{"formula": "tetragonal Ti₁₀PdSb₅ (titanium palladium antimonide)", "sg": "I422", "xc": "r2SCAN meta-GGA", "calculated electronic band gap Eg with SOC included [eV]": 0.00}
{"formula": "tetragonal Pd₅PbSi (palladium lead silicide)", "sg": "P4/mmm", "xc": "HSE06 hybrid DFT", "calculated electronic band gap Eg with SOC included [eV]": 0.00}
{"formula": "tetragonal Mg-Ag-Sn compound MgAg₆Sn", "sg": "P4/mmm", "xc": "r2SCAN meta-GGA", "calculated electronic band gap Eg with SOC included [eV]": 0.00}
{"formula": "rhombohedral Sc-Mg-Hf compound Sc₂MgHf₂", "sg": "R3̄m", "xc": "r2SCAN meta-GGA", "calculated electronic band gap Eg with SOC included [eV]": 0.00}
{"formula": "tetragonal AgCuIn₁₀S₁₆ (silver copper indium sulfide)", "sg": "P4̄m2", "xc": "HSE06 hybrid DFT", "calculated electronic band gap Eg with SOC included [eV]": 0.91}
{"formula": "trigonal Ag₃In₂SbSe₆", "sg": "P3̄m1", "xc": "HSE06 hybrid DFT", "calculated electronic band gap Eg with SOC included [eV]": 0.00}
{"formula": "orthorhombic Ti-Bi compound Ti₂Bi", "sg": "Cmcm", "xc": "r2SCAN meta-GGA", "calculated electronic band gap Eg with SOC included [eV]": 0.00}
{"formula": "Tl4La3YS8", "sg": "R-3m", "xc": "HSE06 hybrid DFT", "calculated electronic band gap Eg with SOC included [eV]": 2.34}